Computed values

EAM (force field) gives the Cu-Au compound CuAu3 [P63/mmc, No. 194] a ΔH_mix from the P63/mmc end members Cu and Au of -67.96 meV/atom.
DFT-PBEsol gives Ti4GaN2 (titanium gallium nitride) [Cmcm, No. 63] a bulk modulus K of 197 GPa.
DFT-PBEsol gives the neutral point defect Bi_{Cu} in BiCuGeY2 [P63/mmc, No. 194] (vs. pure elements, 30 atoms/cell) a formation energy of 1.88 eV.
DFT-PBEsol gives the neutral point defect Ni_{Pt} in Ca-Pt-Ni compound Ca3Pt2Ni7 [R-3m, No. 166] (36-site supercell) a mean outward displacement of first-shell atoms from the defect site of -0.048 Å and a displacement d_max of the most displaced host atom of 0.059 Å.
DFT-r2SCAN gives ScPdAuAg [I-4m2] a computed band gap of 0.00 eV.
WC predicts that a (010)-oriented surface of Ni-Al compound Ni7Al3 [C2/m, No. 12] (3.6-Å-thick slab) has an average DOS within approximately ±0.2 eV of the Fermi level of 1.090 states/eV per atom.
DFT-PBEsol gives a neutral Sr vacancy in SrGa2Te4 [Cccm] (28-atom cell, from the pure elements) a formation energy of 5.28 eV.
r²SCAN+D3(BJ) gives AuGaTe2 (gold gallium telluride) [Ibam, No. 72] a cell parameter a of 7.181 Å, a unit cell dimension b of 9.642 Å, a lattice parameter c of 6.647 Å, a ρ of 7.532 g/cc, an avg. NN distance rNN of 2.610 Å and an average spacing between neighboring layers of 4.821 Å.